formula & space group & theory & calculated E$_{g}$ [eV] \\
\hline
MgCdZn2Te4 & P-42m & mBEEF & 1.76 \\
Ca3MgAg2 & P4/mmm & HISS & 0.00 \\
ordered IrBiSe$_{0.5}$S$_{0.5}$ & P2$_{1}$, monoclinic & HSE06 & 1.27 \\
ordered Cd$_{0.2}$Zn$_{0.8}$Te & R3m, rhombohedral & r2SCAN+D4 & 1.44 \\